Cu substituting for Si at the B20 CoSi(001)/Ti-terminated TiN(111) coincidence interface, areal solute density 1/1.15 nm⁻², commensurate 6:15 surface cells, θ = 0°, ε(TiN) = 1.5%, -2.4% by PBEsol (remark: not checked against measurements; an idealized interface, with no sites tried inside the TiN; the interface was relaxed in a higher electronic state) → lowest segregation energy, referenced to a substitutional site in bulk CoSi (negative values favour segregation) -0.59 eV
Si on the Co sublattice at the coincidence-site interface of B20 CoSi(001) and O-terminated α-quartz SiO2(0001), antisite on an Co site, 1.7 Å from the interface, 1.54 nm²/antisite, 8:7 matched surface cells, rotated 0°, SiO2 strained by 2.9%/1.8% by r2SCAN (remark: not checked against measurements; an idealized interface, with no sites tried inside the SiO2; the partner has distorted; r2SCAN probably overstates its magnetism; the host has moments that may be an artifact; the interface was relaxed in a higher electronic state) → E_seg vs. substitutional solute in bulk CoSi (E_seg < 0: segregation favored) -3.14 eV